When the band of the Si-O stretch of OH bonded to Si (mixed with the bend of OH bonded to Si; motion of the slab's own bonds; one mode per cell) at the reacting site before the step O-MoCl3(OH)* + H2O → O-MoCl2(OH)2* + HCl (earlier: MoCl5 binds at O-H and loses Cl as HCl, then H2O replaces the grafted group's Cl with OH, releasing HCl) on α-cristobalite SiO2(101) surface with 4.9 single silanol groups per nm² (1.6 nm² cell) is calculated with DFT-PBEsol (remark: not checked against measurements), the infrared intensity (per cell, field normal to the surface) is 23 km/mol.